- ZrPdSn [F-43m]: HSE net magnetic moment μ 0.0 μB/atom
- Cu1 Ga1 Mn1 Ni3 [C2, monoclinic]: r²SCAN net magnetic moment μ 0.0 μB/atom
- Rh1 Tc3 [P63/mmc, hexagonal]: r²SCAN net magnetic moment μ 0.0 μB/atom
- F4 K1 Ti1 [Immm, orthorhombic]: r2SCAN+U net magnetic moment μ 0.0 μB/atom
- Au1 Lu1 S2 [R-3m, rhombohedral]: GGA-PBE net magnetic moment μ 0.0 μB/atom
- Br1 Cu1 La2 [Fm-3m, cubic]: r²SCAN net magnetic moment μ 0.3 μB/atom
- Fe2 O5 P1 [P4122, tetragonal]: r2SCAN+U net magnetic moment μ 0.0 μB/atom
- chalcopyrite magnesium germanium diarsenide: r2SCANh net magnetic moment μ 0.0 μB/atom
- CoO2H [P63/mmc]: GGA-PBE net magnetic moment μ 0.0 μB/atom
- double perovskite Ba2MgUO6: r2SCAN+U net magnetic moment μ 0.0 μB/atom
- Cs2InSbI6 [Fm-3m]: r²SCAN net magnetic moment μ 0.0 μB/atom
- SrHgSe2 [R-3m]: r²SCAN net magnetic moment μ 0.0 μB/atom
- Ag2HgSF2 [Cmcm]: r²SCAN net magnetic moment μ 0.0 μB/atom
- Dy4 Li6 S9 [P3m1, trigonal]: r²SCAN (remark: 4f moments left out) net magnetic moment μ 0.0 μB/atom
- B2 Fe2 Th1 [I4/mmm, tetragonal]: r²SCAN net magnetic moment μ 0.0 μB/atom
- LaCrMoO6 [C2/c]: r2SCAN+U net magnetic moment μ 0.0 μB/atom